Simulation summary

Calculations on N on C's site next to a vacancy of C in 4H-SiC in P63mc (on the hexagonal site of C and the quasi-cubic site of C, net spin 0 μB at charge +1 and 1 μB at charge 0, in a metastable form at charge +1) with hybrid DFT (HSE06) (remark: such barriers missed their lab check, and real ones can be far lower) yield a non-radiative electron-capture barrier by Marcus theory, starting from charge state +1 of 0.34 eV, a hole capture barrier Eb (classical, CCD, initial charge state q = 0) of 0.90 eV and a Marcus-theory energy barrier to hole capture, initial charge 0 of 0.54 eV.

Calculations on Sr on Hf's site next to a vacancy of O in monoclinic HfO2 in P21/c (on the O site with 3 Hf neighbours at a mean 2.08 Å, net spin 0 μB at charge +2 and 1 μB at charge +1, in a metastable form at charge +1) with DFT (r2SCAN) (remark: one charge is never the lowest (negative U); other motions may carry the capture; the carrier moves to other atoms on the way, and a lower barrier may exist; such barriers missed their lab check, and real ones can be far lower) yield a non-radiative electron-capture barrier by Marcus theory, starting from charge state +2 of 0.03 eV.

With HISS, we obtain for F on O's site next to Hf on Si's site in alpha-quartz SiO2 in P3221 (net spin 0 μB at charge +1 and 1 μB at charge 0, in a metastable form at charge 0) (remark: it has rearranged away from the named sites; one charge is never the lowest (negative U); one vibration describes it poorly; such barriers missed their lab check, and real ones can be far lower) a non-radiative electron-capture barrier by Marcus theory, starting from charge state +1 of 0.00 eV.

With hybrid DFT (HSE06), we obtain for S on Si's site next to Te on Si's site in diamond cubic Si in Fd-3m (net spin 0 μB at charge +2 and 1 μB at charge +1) (remark: such barriers missed their lab check, and real ones can be far lower) a non-radiative electron-capture barrier by Marcus theory, starting from charge state +2 of 0.99 eV.